First-principles data

Crystal  Symmetry  Case  experimental value  Functional  Remark  Result
Cd5Bi2  No. 166  -  -  r²SCAN+D4  -  volume per atom 25.1 Å³/atom
RuB  P-6m2  -  -  phonons alone in PBEsol, at 300 K, with spin-orbit coupling  -  resistivity due to phonon scattering at 300 K, calculated with spin-orbit interaction 6.27 μΩ·cm; electron mean free path λ at 300 K (with SOC) 17.5 nm
Ti2Nb2O9(210) slab  No. 59  -  -  r²SCAN  may be polar  γ_surf 0.85 J/m²
ZrTeS(100) slab  No. 12  -  -  r²SCAN+rVV10  -  γ_surf 0.16 J/m²
tellurium pentoxide (Te2O5)  No. 18  -  -  HSE  -  E_form -0.87 eV per atom
RbIrNbO6(110) slab  No. 8  -  -  r²SCAN  may be polar  γ_surf 0.77 J/m²
Cd2SbAs  Pca21  temperature: 300  -  r²SCAN+rVV10  -  lattice thermal conductivity along the c axis at 300 K (BTE, r2SCAN) 1.11 W/(m·K)
Mo2AlSi3  No. 151  spin-orbit: if heavy  -  r²SCAN  -  logarithmically averaged phonon energy ħω_log 29.1 meV; λ × mean-squared phonon energy from r2SCAN (SOC correction included, if any) 219 meV²
FeSn2SbO8  No. 3  -  -  r²SCAN+U  -  calculated smallest direct band-gap energy E_g,dir 2.37 eV
Os4Te3Se2S3  R3  -  -  r²SCAN+rVV10  -  volume per atom 18.2 Å³/atom
NiPdSi  P-62m  (11-21) surface, no spin  -  r²SCAN  -  γ_surf 1.72 J/m²
Ca5Ge3  No. 140  -  -  GGA-PBEsol  -  magnetic moment 0.00 Bohr magnetons per atom
LuTaB4(11-24) slab  No. 191  -  -  r²SCAN  -  γ_surf 2.83 J/m²
Sr2Pb(11-22) slab  No. 194  -  -  r²SCAN  -  γ_surf 0.60 J/m²
metallic silver (Ag)  No. 229  -  Ag (Fm-3m): density 10490 kg/m³ (>99% pure), cohesive energy 284.9 kJ/mol (enthalpy of atomisation)  r²SCAN  -  crystal density 10.29 g/cc; energy relative to competing phases 30 meV per atom; cohesive energy 2.84 eV per atom; electronic DOS g(E_F) 0.27 per eV per atom
ZnI3(11-1) slab  No. 5  -  -  r²SCAN  -  γ_surf 0.11 J/m²
BONH2  No. 14  -  -  the static χ⁽²⁾, static, by perturbation theory  -  maximum co-polarised NLO coefficient d in the static limit 0.00 pm/V; powder-averaged static SHG coefficient 0.00 pm/V
BiMg2GaO6  No. 146  start: HSE06  -  GW (G0W0 from HSE06)  -  calculated E_gap 3.59 eV
Sc4MgRu5  P4/mmm  -  -  r²SCAN  -  crystal density 7.35 g/cc; energy relative to competing phases 81 meV per atom; cohesive energy 5.32 eV per atom; electronic DOS g(E_F) 0.92 per eV per atom
Zr2TaNb6Pb  Pmma  -  -  GGA-PBEsol  -  bulk elastic modulus 142 GPa
YSc2Zr2N5  No. 12  spin-orbit: if heavy  -  isotropic Eliashberg theory in r²SCAN  -  isotropic Eliashberg T_c (r2SCAN, SOC-corrected where applicable) 0.6 K
LiAgAl2Se4  No. 82  -  -  HSE06+D3  -  volume per atom 22.8 Å³/atom
Ta3B4  No. 71  -  -  r²SCAN  -  magnetic moment 0.00 Bohr magnetons per atom
MoRuGa2Si2  No. 22  -  -  r²SCAN  -  crystal density 7.88 g/cc; energy relative to competing phases 101 meV per atom; cohesive energy 4.85 eV per atom
V2MnFe6Al3  No. 71  -  -  r²SCAN  -  magnetic moment 0.00 Bohr magnetons per atom
Hf2Pt2InSb  No. 122  -  -  r²SCAN  -  crystal density 12.77 g/cc; energy relative to competing phases -118 meV per atom; cohesive energy 5.88 eV per atom
Mg4P6N12Te  P63mc  -  -  first-order quasi-harmonic phonons in HSE06 (with r²SCAN's k-mesh correction)  -  minimum linear thermal expansion coefficient over all directions at 300 K (HSE06) 0.5 ppm/°C; HSE06 maximum axial CTE magnitude at 300 K 2 ppm/°C
Sr2Hf3O8  No. 12  -  -  r²SCAN0  without LO-TO splitting  ω_max(Γ) 682 cm⁻¹
lutetium oxysulphate (Lu2O2(SO4))  No. 15  -  -  r²SCAN  -  crystal density 7.87 g/cc; energy relative to competing phases -12 meV per atom; cohesive energy 6.07 eV per atom
Y8Pt8O27  Pmm2  (100) surface  -  r²SCAN  -  γ_surf 1.98 J/m²
Hf2TiN  No. 71  -  -  r²SCAN  -  E_form -1.02 eV per atom
KBa2SrPOTe  Imm2  -  -  r²SCAN+rVV10, from the elastic constants  -  longitudinal elastic wave velocity of the polycrystalline aggregate 3.74 km s⁻¹; polycrystalline transverse sound velocity 2.06 km s⁻¹; Debye characteristic temperature from elastic data 213 K